DFT results

When the recoil ejection of Cu from the surface of uncovered Cu(110) substrate (10.89 eV recoil of the topmost Cu atom (7 Cu-Cu bonds to the surface) at 50° to the outward normal, random open azimuth, 0.72 nm² supercell, 0 K, one trajectory) is calculated with r²SCAN molecular dynamics (remark: may be off, as the trajectory didn't conserve energy well), the force on copper directed back towards the surface at 134.02 fs is 0.56 eV/Å and the force on copper directed back towards the surface at 173.85 fs is 0.28 eV/Å.